First-principles data

At the MACE-MPA-0 (machine-learned potential) level, vacancy-ordered double perovskite Cs2PtI6 shows a VRH shear modulus G of 3.67 GPa, a Hill Young's modulus E_H of 9.66 GPa, an elastic stiffness c11 of 12.34 GPa, an elastic stiffness c12 of 7.01 GPa and an elastic stiffness c44 of 4.55 GPa.
At the rev-vdW-DF2 level, SnMgSe2 (space group P4mm) (at 4 GPa) shows an atomic volume of 23.1 Å^3/atom.
At the r²SCAN level, Mg2NiAlO5 (space group Ima2, no. 46) shows a magnetic moment of 0.11 μB per atom.
According to LDA, NbTiMoN3 (space group Amm2, no. 38) has a theoretical band gap of 0.00 eV.
At the GGA-PBEsol level, PdSe (space group P63/mmc, no. 194) shows an electronic DOS in a window of about ±0.2 eV centered on the Fermi energy of 0.461 states/eV per atom and an average Fermi velocity of 4.947 10⁵ m/s.
According to SCAN, Sr2RuNbO6 (space group P4/mmm) has an electronic DOS in a window of about ±0.2 eV centered on the Fermi energy of 0.466 states/eV per atom and a maximum local spin moment of 0.000 Bohr magnetons.
At the vdW-DF-C09 level, GaBP2 (space group R3m, no. 160) shows a minimum optical phonon frequency ω_min at the Γ point (imaginary modes negative) of 121.0 cm^-1.
According to GGA-PBEsol, CuGaPCl (space group I212121, no. 24) (-1% equibiaxial strain in (100)) has a largest Cu–ligand distance in the first coordination shell of 2.198 Å and an ε_zz (z normal to the (100) plane) of 1.339 %.
According to LDA, Pd2ScHg (space group Fm-3m) (on the lattice of Pd2AuHg) (remark: without LO-TO splitting) has a top zone-centre optical mode of 216 cm^-1.
At the GGA-PBEsol level, rock-salt ZnS shows an energy relative to the R3m (form 1) phase of 270.6 meV per atom.
According to GGA-PBE, RhCo (space group R-3m, no. 166) has a magnetic moment of 1.15 μB per atom.
At the SevenNet-l3i5+D3(BJ) (machine-learned potential) level, PbGeBr6 (space group P312, no. 149) (remark: without LO-TO splitting) shows a top zone-centre optical mode of 217 cm^-1.
At the r²SCAN level, FeInGaO4 (space group R3m, no. 160) (remark: not the ground state) shows a magnetic moment of 0.60 μB per atom.
According to GGA-PBEsol, a 2D form of ordered Hf0.75Zr0.25S0.25Se1.75 has a ΔH_f of -1.35 eV atom⁻¹.
At the GGA-PBE level, a sheet of SnSeTe (on the lattice of MoSeTe) shows an electronic DOS in a window of about ±0.2 eV centered on the Fermi energy of 0.540 states/eV per atom.
At the MACE-MPA-0 (machine-learned potential) level, Sr2HfNbO6 (space group P4/mmm) shows a VRH shear modulus G of 82.55 GPa, a Hill Young's modulus E_H of 211.3 GPa, an elastic stiffness c11 of 262.6 GPa, an elastic stiffness c12 of 136.3 GPa, an elastic stiffness c13 of 78.42 GPa and an elastic stiffness c33 of 330.9 GPa.